{"formula": "YScIrAg", "sg": "F-43m", "xc": "r2SCAN meta-GGA", "occupation n_4d per Ag atom": 9.7, "band center ε_4d − E_F of occupied Ag states [eV]": -5.63}
{"formula": "Ca3Cu2O5", "sg": "Immm", "xc": "r2SCAN meta-GGA", "G [GPa]": 71.7, "Young's modulus (Y) [GPa]": 182, "Poisson ratio": 0.27, "mass density [g cm⁻³]": 4.49, "K [GPa]": 123, "elastic anisotropy index Aᵁ": 1.3}
{"formula": "BaFeAl4", "sg": "Pmma", "xc": "r2SCAN meta-GGA", "Ba 5d projected DOS at the Fermi level (states/eV per Ba atom)": 0.43, "Fe 3d projected DOS at the Fermi level (states/eV per Fe atom)": 1.29, "Al 3p projected DOS at the Fermi level (states/eV per Al atom)": 0.31}
{"formula": "La4IrAu", "sg": "P21/m", "xc": "r2SCAN meta-GGA", "D(E_F) with spin-orbit interaction [per eV per atom]": 1.07}
{"formula": "LiUI6", "sg": "P-31m", "xc": "r2SCAN+rVV10", "occupation n_6d per U atom": 2.7, "occupation n_5f per U atom": 2.9, "uranium 5f band centre (filled states only, valence band top at zero) [eV]": -0.82, "occupation n_5p per I atom": 5.1, "iodine 5p band centre (filled states only, valence band top at zero) [eV]": -1.56}
{"formula": "KLaCdBr6", "sg": "P-31c", "xc": "r2SCAN+rVV10", "in-plane (ab) electron effective mass [m0]": 0.96, "m_e* along c [m0]": 5.6}
{"formula": "C30H28N2NiS4", "sg": "P-1", "xc": "r2SCAN+rVV10", "mean atoms-in-molecules (AIM) basin volume for N [Å3]": 10.7, "mean atoms-in-molecules (AIM) basin volume for H [Å3]": 6.6, "mean atoms-in-molecules (AIM) basin volume for Ni [Å3]": 12.3, "mean atoms-in-molecules (AIM) basin volume for C [Å3]": 10.7, "mean atoms-in-molecules (AIM) basin volume for S [Å3]": 28.1}
{"formula": "LiBaAuS2", "sg": "P2/c", "xc": "HSE06 hybrid DFT", "computed band gap [eV]": 2.59}
{"formula": "Sc5Pt2As", "sg": "I4/mcm", "xc": "r2SCAN meta-GGA", "width of the photon-energy range with hyperbolic dispersion [eV]": 0.00, "average interband contribution to Im(ε) in the 800–2500 nm range": 39}
{"formula": "ZrTiAu6", "sg": "C2/m", "xc": "r2SCAN meta-GGA", "formation enthalpy [eV per atom]": -0.40}
{"formula": "Na2AgHgCl5", "sg": "Cmc2_1", "xc": "r2SCAN+rVV10", "⟨q_Bader⟩(Na) [e]": 0.89, "⟨q_Bader⟩(Ag) [e]": 0.60, "⟨q_Bader⟩(Hg) [e]": 0.92, "⟨q_Bader⟩(Cl) [e]": -0.66}
{"formula": "CrNi14Zn", "sg": "P4/mmm", "xc": "r2SCAN meta-GGA", "electronic density of states at the Fermi level N(E_F) [per eV per atom]": 0.97}
{"formula": "La4PdSi3", "sg": "Pmm2", "xc": "HSE06 hybrid DFT", "computed band gap [eV]": 0.00}
{"formula": "Mn2PtAuSb2", "sg": "R3m", "xc": "r2SCAN meta-GGA", "D(E_F) with spin-orbit interaction [per eV per atom]": 0.20}
{"formula": "Ge3Te2Se", "sg": "P-3m1", "xc": "r2SCAN+rVV10", "m_h* (ab plane) [m0]": 0.025, "hole effective mass along c [m0]": 0.026}
{"formula": "DyPt2Ge2", "sg": "I4/mmm", "xc": "r2SCAN meta-GGA", "imaginary part of the interband dielectric function at 3 eV": 10, "imaginary part of the interband dielectric function at 5 eV": 8.7}